- LiBa₂Ge₃ (space group P6/mmm): DFT (r2SCAN) E_form -0.64 eV per atom
- FeSi₃ (space group Cmmm): DFT (r2SCAN) volume per atom 13.3 Å³/atom
- Ba₂La₂NbAs₅ (space group P2₁/m): DFT (r2SCAN) net magnetic moment μ 0.00 μB per atom
- copper(II) pyrovanadate (space group Fdd2): DFT (r2SCAN) density ρ 4.03 g/cc, decomposition energy (negative if stable) 8 meV atom⁻¹, cohesive energy (E_coh) 5.25 eV per atom [experiment: density 3.969 g/cm³ (α, single crystal, measured density)]
- Ti₂Au₅As₂ (space group P2₁/m): r2SCAN+rVV10 net magnetic moment μ 0.00 μB per atom
- Be₅BO₅N (space group P3m1): DFT (r2SCAN) density ρ 3.11 g/cc, decomposition energy (negative if stable) 62 meV atom⁻¹, cohesive energy (E_coh) 6.33 eV per atom
- AlB₄O₇F (space group Pmmn): DFT (r2SCAN) density ρ 3.53 g/cc, cohesive energy (E_coh) 6.44 eV per atom
- Ga3SbAs2 (space group C2): r2SCAN+rVV10 E_form -0.34 eV per atom